Relaxed structures from a DFT study of N on P's site next to P on In's site in InP (F-43m)

They can include metastable forms, forms that only their symmetry keeps from distorting, and reference structures, such as a clean host or a free molecule. Many lattices were held, and may come from another functional. Learned potentials proposed many of the starting structures, and made any amorphous part.

A supercell with the defect (107 In, 1 N and 108 P atoms), relaxed in r2SCAN:
216
Lattice="0 0 17.7201 0 17.7203 0 -17.7203 0 0" pbc="T T T"
In -2.861 2.849 0.036
In -8.873 8.847 0
In -2.946 8.879 0.014
In -5.92 11.8 0.029
In -0.005 11.845 0.005
In -8.842 14.774 0.015
In -14.869 14.859 0.033
In -5.875 17.715 0.006
In -2.847 14.874 0.303
P -16.339 1.382 1.186
P -1.452 4.433 1.45
P -4.328 1.368 1.502
P -10.318 1.477 1.475
P -13.304 4.416 1.455
P -7.338 4.394 1.482
P -16.244 7.402 1.474
P -10.35 7.371 1.48
P -4.421 7.378 1.473
P -7.405 10.315 1.49
P -13.326 10.383 1.482
P -1.488 10.366 1.486
P -10.343 13.299 1.474
P -4.458 13.263 1.508
P -16.353 13.394 1.499
P -7.355 16.233 1.487
P -13.288 16.269 1.451
N -1.744 15.98 1.74
In -0.304 14.878 2.842
In -2.846 17.418 2.846
In -11.829 2.935 2.932
In -5.838 2.888 2.931
In -0.036 2.852 2.86
In -14.786 5.891 2.932
In -8.85 5.877 2.936
In -2.941 5.895 2.939
In -11.844 8.871 2.937
In -0.016 8.879 2.944
In -14.834 11.884 2.93
In -11.826 14.781 2.939
In -14.869 17.687 2.861
In -8.842 17.705 2.945
In -5.923 8.831 2.961
In -8.889 11.797 2.961
In -2.994 11.8 2.995
In -5.922 14.725 2.995
P -1.499 1.367 4.326
P -13.367 1.452 4.348
P -16.269 4.353 4.347
P -16.353 16.221 4.326
P -7.36 1.46 4.417
P -10.346 4.408 4.411
P -4.411 4.409 4.41
P -13.313 7.375 4.411
P -7.396 7.352 4.437
P -1.474 7.378 4.42
P -10.368 10.324 4.437
P -16.26 10.36 4.415
P -13.312 13.31 4.41
P -10.343 16.246 4.421
P -4.457 10.298 4.457
P -7.423 13.263 4.457
P -1.507 13.264 4.456
P -4.458 16.212 4.457
In -2.93 2.888 5.836
In -14.834 14.791 5.836
In -11.857 0.003 5.858
In -14.78 2.941 5.874
In -8.849 2.935 5.88
In -17.717 5.864 5.857
In -11.817 5.904 5.879
In -5.897 5.875 5.897
In -8.873 8.847 5.905
In -2.96 8.831 5.923
In -14.786 8.872 5.88
In -11.846 11.823 5.897
In -5.928 11.792 5.928
In -0.029 11.801 5.919
In -2.994 14.725 5.92
In -8.889 14.76 5.923
In -5.92 17.692 5.92
In -0.005 17.715 5.875
P -10.345 1.459 7.348
P -1.482 4.395 7.337
P -16.262 7.375 7.347
P -13.326 16.238 7.338
P -16.252 1.469 7.36
P -4.416 1.462 7.36
P -13.299 4.422 7.351
P -7.377 4.404 7.377
P -10.349 7.372 7.38
P -4.437 7.353 7.396
P -13.317 10.343 7.377
P -7.404 10.316 7.404
P -1.49 10.315 7.405
P -16.26 13.305 7.36
P -10.368 13.283 7.396
P -4.457 13.264 7.422
P -7.405 16.23 7.405
P -1.488 16.234 7.354
In -14.769 0.003 8.837
In -5.88 2.935 8.849
In -11.798 2.958 8.825
In 0.001 2.952 8.837
In -14.763 5.924 8.825
In -8.845 5.902 8.845
In -2.937 5.877 8.85
In -11.819 8.876 8.844
In -14.786 11.84 8.849
In -11.845 14.784 8.849
In -0.016 14.776 8.841
In -2.946 17.706 8.841
In -8.873 0 8.873
In -5.905 8.847 8.873
In 0.001 8.847 8.873
In -8.873 11.816 8.873
In -2.961 11.798 8.889
In -5.923 14.76 8.889
P -13.275 1.48 10.304
P -7.347 1.459 10.345
P -1.475 1.477 10.318
P -16.241 4.446 10.303
P -10.323 4.427 10.323
P -4.411 4.408 10.346
P -13.294 7.398 10.323
P -7.38 7.371 10.348
P -1.48 7.371 10.35
P -10.349 10.34 10.348
P -16.262 10.373 10.345
P -13.313 13.309 10.346
P -1.474 13.3 10.342
P -16.244 16.246 10.318
P -10.35 16.24 10.349
P -4.421 16.247 10.342
P -4.437 10.325 10.368
P -7.396 13.283 10.368
In -17.706 0.015 11.786
In -11.817 0.018 11.816
In -2.933 2.935 11.83
In -14.733 2.988 11.76
In -8.825 2.958 11.797
In -17.703 5.903 11.817
In -11.792 5.929 11.791
In -5.88 5.904 11.816
In -14.763 8.895 11.797
In -8.845 8.875 11.818
In -2.937 8.87 11.844
In -11.817 11.841 11.816
In -5.897 11.823 11.845
In -14.786 14.788 11.829
In -8.85 14.784 11.844
In -2.941 14.781 11.825
In -5.858 0.003 11.857
In -17.718 11.863 11.856
P -16.211 1.509 13.23
P -10.304 1.479 13.274
P -7.351 4.422 13.298
P -1.455 4.415 13.305
P -13.269 4.452 13.268
P -16.241 7.417 13.274
P -10.323 7.397 13.293
P -4.411 7.374 13.312
P -7.377 10.343 13.316
P -13.299 10.37 13.298
P -1.482 10.383 13.325
P -10.346 13.309 13.312
P -4.411 13.31 13.312
P -7.338 16.238 13.326
P -13.304 16.265 13.303
P -1.452 16.27 13.287
P -4.347 1.45 13.368
P -16.269 13.373 13.367
In -14.745 0.085 14.745
In -17.636 2.971 14.749
In -11.76 2.988 14.732
In -14.733 5.96 14.732
In -8.837 0.002 14.769
In -5.874 2.941 14.779
In -8.825 5.923 14.762
In -2.933 5.89 14.786
In -11.798 8.895 14.762
In -5.88 8.871 14.785
In 0.001 8.884 14.768
In -14.78 11.846 14.779
In -8.849 11.84 14.785
In -2.93 11.885 14.832
In -11.83 14.788 14.785
In -5.838 14.789 14.832
In -0.036 14.86 14.868
In -2.861 17.685 14.871
P -13.228 1.509 16.21
P -10.303 4.446 16.24
P -16.211 4.49 16.211
P -13.274 7.416 16.241
P -1.475 7.402 16.243
P -10.318 16.245 16.243
P -1.185 1.375 16.345
P -7.36 1.468 16.252
P -4.347 4.352 16.27
P -7.348 7.375 16.261
P -16.252 10.361 16.251
P -10.345 10.372 16.261
P -4.416 10.361 16.258
P -7.36 13.303 16.259
P -13.367 13.373 16.268
P -16.339 16.534 16.338
P -1.499 13.394 16.353
P -4.328 16.219 16.352
In -14.745 2.974 17.635
P -17.68 0.033 17.687
In -11.786 0.014 17.705
In -8.837 2.951 17.718
In -17.706 5.935 17.705
In -11.817 5.903 17.702
In -5.859 5.863 17.717
In -14.769 8.884 17.718
In -11.857 11.862 17.717
